First-principles data

At the r2SCAN level, the B–C complex (B_Si–Cᵢ) in 4H-silicon carbide (space group P6₃mc, #186) (most favourable atomic arrangement for each defect charge) (remark: not checked against measurements) shows a lowest principal value of the force dipole tensor at defect charge q = 0 (positive when it dilates the crystal) of -5.9 eV, an intermediate principal elastic dipole component, charge 0 (sign convention: positive = expansive) of -4.1 eV and a highest principal component of the elastic dipole tensor, P_max (charge state 0, positive for expansion of the host) of 22.5 eV.
According to r²SCAN+rVV10, a top Sr atom (originally bonded to 7 F) carrying 1 CO on SrF₂(111) slab (cell area 1.29 nm²) has a net Bader charge on the Sr atom of 1.72 e, a total net charge on the ligands (Bader) of 0.01 e, a displacement of the Sr atom away from the surface of 0.02 Å, a minimum Sr-surface bond length of 2.50 Å and a CN of Sr to the surface (remaining bonds, excluding ligands) of 7.
According to ωB97M-V//ωB97X-D3(BJ), the gas-phase dissociation Zr(NH2)(NMe2)2⁺ → Zr(NH2)(NMe2) + NMe2⁺ (rearranged) (remark: not checked against measurements; a ground state's spin is unsure; spin-contaminated) has a dissociation energy at 0 K of 4.35 eV.
At the binary-encounter-Bethe (BEB) theory on G0W0 levels//ωB97X-D3(BJ) level, gaseous Ge(iPr)Cl3 (name: trichloro(isopropyl)germane) (remark: not checked against measurements) shows a total EI cross section (100 eV) of 20.8 Å², a total EI cross section (200 eV) of 16.1 Å², a total EI cross section (500 eV) of 9.20 Å² and a total EI cross section (1000 eV) of 5.51 Å².
According to PBEsol ΔSCF on HSE06 geometries, an Al atom (bonded to 5 O at 1.74 to 2.03 Å; 3.1 Å from the defect's centre; 0.9 Å into the amorphous Al2O3 from the interface) at an O vacancy with added H (charge +1; 0.5 Å into the amorphous HfO2 from the interface) in a stack of a-HfO₂/a-Al₂O₃ stack (remark: atoms' shifts narrowly missed their lab check; one small model of the interface; includes a wider rearrangement of the stack; atoms move off their sites; the frozen core made Al's shifts 12% off in test molecules) has an Al 2p core-level shift with respect to the mean binding energy in the interior of a-Al₂O₃ without the defect of -0.26 eV, an initial-state contribution to the Al 2p core-level shift relative to the mean line position inside defect-free amorphous Al₂O₃ of -0.04 eV and an Al 2p binding energy shift arising from final-state effects, relative to the average line inside the amorphous Al₂O₃ in the absence of the defect of -0.22 eV.
At the optB86b-vdW level, a parallel bilayer of CdBr2 in AbC BcA stacking (sites lettered from the bottom, anions in capitals) (remark: not checked against measurements; sensitive to the choice of valence shells) shows a relative energy with respect to AbC AbC stacking of 2.08 meV per unit cell and an interlayer gap Δz between the interfacial atomic planes of 3.174 Å.
According to r²SCAN+rVV10, Pca2₁ HfO₂ with 6.25% Ca on cation sites, compensated by vacancies on 3.12% of O sites (+2% biaxially strained (111) film, disorder represented by a single Hf₃₀Ca₂O₆₂ SQS, concerted polarization flip along the tetragonal pathway) (remark: the tetragonal structure is distorted) has a volume per cation site (TS) of 33.99 Å3 and a calculated band gap Eg (at the transition state) of 4.2 eV.
According to LC-ωPBE-D3(BJ)/SMD//B3LYP-D4, the aqueous oxidation of the Si-Si bond of SiH-Si at a corner of a ten-atom cage cut from silicon and capped with H, as on a (111) face (a cluster model of silicon) by peracetic acid with HF (cluster + 3 explicit waters, 1 mol dm⁻³ etchant as a preassociated complex, competing non-lowest path, single-step oxidation) (remark: this method missed its lab check) has a ΔG‡ at 25 °C (maximum rise in G from the reactants or any prior minimum) of 143.2 kJ/mol.
According to r2SCAN, H interstitial in 1:1:1 (In:Ga:Mg) amorphous In-Ga-Mg oxide (154-atom cell, configuration 4, Fermi energy at the conduction band edge, ½H₂ reference) (remark: a learned potential made the glass; the activation energy is too high, to judge by measurements on In-Ga-Zn oxides) has a formation energy of the most stable site plus percolation barrier for migration, charge +1 of 0.51 eV.
According to HSE06, H interstitial in 1:1:1 (In:Sn:Zn) amorphous In-Sn-Zn oxide (150-atom cell, configuration 5, Fermi energy at the conduction band edge, ½H₂ reference) (remark: a learned potential made the glass; the activation energy is too high, to judge by measurements on In-Ga-Zn oxides) has a formation energy of the most stable site plus percolation barrier for migration, charge +1 of 0.05 eV.
At the TASK on r²SCAN+rVV10 geometries level, 2H-MoS2 (P63/mmc) with Se on 6.25% of the S sites (2.3×10²¹ cm⁻³) (bulk layered crystal, periodic array of neutral dopants, at the undoped r2SCAN+rVV10 lattice, no spin-orbit coupling) (remark: not checked against measurements) shows an Ω_cell × rms electron–dopant matrix element Mkk′ for k and k′ 1.14 Å⁻¹ apart at 0.02 eV from the band edge of 6 eV Å³.
According to r²SCAN+rVV10, Pca2₁ ZrO₂ with 6.25% Ba on cation sites, compensated by vacancies on 3.12% of O sites (in-plane lattice fixed to the polar phase's (111) plane at 0% biaxial strain, most stable orientation of this phase, one Zr₃₀Ba₂O₆₂ special quasirandom structure) (remark: not checked against measurements) has a calculated band gap Eg (counting any defect levels) of 4.2 eV.
At the BEEF-vdW on rescaled rev-vdW-DF2 geometries level, N* on Cu(110) (N areal density 1.8 nm⁻², minimum-energy site) (remark: the same calculation in rev-vdW-DF2 missed its lab check on pure metals) shows an energy change on dissociating gaseous NH₃ into one N adatom and 3/2 H₂(g) (negative if energy is released) of 2.04 eV.
According to PBEsol, vacancy-mediated vanadium diffusion on the Ni sublattice in Ni (nickel) (space group Fm3̄m, #225) (path: the lowest for long-range travel) has an activation energy for migration of 1.16 eV.
According to PBEsol ΔSCF on r²SCAN+rVV10 geometries, a Fe atom (in C5H5FeO3; bonded to 3 C, and to 2 O of the surface) of the adsorbed product of the step O-Fe(C5H5)* + O3 → O-Fe(C5H5O3)* (earlier: FeCp2 binds at O-H and loses Cp as CpH) on α-cristobalite SiO₂ (101) with silanol number αOH = 4.9 nm⁻² (single silanols) (0.61 nm⁻² coverage) (remark: not checked against measurements; the product may have lower forms; less sure, as electrons probably drifted into a level that the hole pulls down; about the mean of a spin-split line; less sure for a transition metal in a compound) has a core-level Fe 2p3/2 binding-energy shift (relative to Fe bonded to 10 C in gaseous FeCp2) of 0.79 eV.
According to DD-PBE0 on HSE06 geometries, C on O's site next to Ti on Hf's site in HfO2 (space group Pca21) (charge +1, spin 1/2, on the O site with 3 Hf at a mean 2.10 Å, about C1 symmetry, nucleus: Ti with 6 O at 1.92 to 2.20 Å and 1 C at 1.94 Å, part of the defect, 1.94 Å from the atom with the most spin) (remark: this charge is never the stable one; the electron may be partly the host's own) has a N↑ − N↓ in the atom's Voronoi cell of 0.124 electrons.
According to r²SCAN-D4//ωB97X-D3(BJ), the gas-phase formation of Rh(PH₂)(CO)₄ and H₂ from RhH(CO)₄ and PH₃ by protonolysis (remark: the same calculation in ωB97M-V missed its lab check on transition metals' reaction enthalpies) has a reaction enthalpy ΔHr (298 K) of -1.2 kJ/mol.
According to rev-vdW-DF2, Si₃H₈(a) → SiH₃SiH₂SiH₂(a) + H(a) on Si-terminated t-MoSi₂(112) predosed to a coverage of 5.6 I atoms/nm² (A = 1.24 nm²) (remark: this method missed its lab check on clean surfaces' barriers; the surface itself rearranges; the layer rearranges into a higher form than its reference, and a lower one may exist; the barrier may be far too high, as the path may not begin at the reactant's lowest pose; the search may have missed a lower arrangement of the layer) has an activation energy of the reverse reaction from the separately adsorbed products of 1.16 eV.
At the r²SCAN+rVV10//rev-vdW-DF2 level, the dissociation of BH₂N(C(CH₃)(NCH₃))(CH₃)* into Me-amd* and BH₂* on Ru(101̄5) (Me-amd: N,N'-dimethylacetamidinate) (remark: the same calculation in rev-vdW-DF2 missed its lab check; a lower, chelated state may have been missed) shows an activation barrier relative to the adsorbed reactant of 0.80 eV.
At the optB88-vdW on rev-vdW-DF2 geometries level, an ordered monolayer of the sulfonic acid C6H6O3S (R-SO3H → RSO3* + H*, R = phenyl, H* on a surface anion) on bare monoclinic ZrO₂(001) substrate (remark: this kind of calculation missed its lab check; at one density or more, includes a rearrangement of the surface) shows an energetically most favourable coverage on a per-molecule basis, of 2.48 and 3.73 of 2.48 molecules/nm².
According to LDA, polar orthorhombic Hf₀.₅Zr₀.₅O₂ (space group Pca2_1) with 6.25% of the cations replaced by Ba and 12.5% by Nb (cell and ions relaxed to zero stress, single Hf₁₃Zr₁₃Nb₄Ba₂O₆₄ SQS cell, single-domain state, 1 along the long axis, 3 along P measured from the fluorite phase) (remark: not checked against measurements) has an elastic tensor component C44 of 84 GPa, an elastic tensor component C55 of 85 GPa and an elastic tensor component C66 of 112 GPa.
According to r²SCAN+rVV10, the etch step F(g) → F (on its neighbour Si), with the surface's Si-Si parted (the first reaction of F• near the Si-Si dimer bond of (*O)(*Si)(*SiF)SiF; O inserted in one of its back bonds) on Si(100)-(2×1) slab fully F-capped at the dimers, one F per dimer atom (cell area 1.18 nm²) (remark: this method missed its lab check on barriers; another bond may react more easily; no saddle was found; semilocal DFT tends to lower or remove radicals' barriers) has a forward activation energy, relative to the initial state (IS) of 0.00 eV.
According to RPBE//rev-vdW-DF2, H₂ on Al/Rh-terminated RhAl(110) in the presence of preadsorbed chlorine (6.9 × 10¹⁴ atoms/cm²) (A = 1.01 nm²) (remark: the same calculation in rev-vdW-DF2 missed its lab check on clean surfaces) has an adsorbate binding energy (negative = attractive) of -0.14 eV.
At the HSE06 level, a N dopant on a Se site in zinc blende ZnSe (q = -1) shows an interatomic separation r(N-Zn) for the 4 Zn atoms closest to N of 1.98 Å and a force constant k of the N–Zn stretch (4 nearest Zn atoms) of 6.9 eV/Å².